First-principles data

| Compound | Method | Remark | Work of separation [J/m2] | Work of adhesion (capped at twice the metal surface energy) [J/m2] | Equilibrium contact angle [degrees] |
|---|---|---|---|---|---|
| Cu(001)/LiGaO2(010) | r²SCAN+rVV10 | this method failed a lab check: a work of adhesion's change between two substrates | 1.35 | 1.35 | 109 |